Simulation summary

We ran LAK on r2SCAN geometries on an O atom (bonded to 3 Ga; 3.63 Å from the defect) at interstitial H (charge +1; as a hydroxyl; nearest metals Ga at 2.4 Å, Ga at 2.6 Å, Zn at 2.6 Å, Zn at 2.9 Å and Ga at 3.0 Å) in low-density amorphous InGaZnO4 (5.53 g/cm³) (remark: such values missed their lab check; a learned potential made the glass) and found that its quadrupole coupling C_Q of ¹⁷O is 4.99 MHz.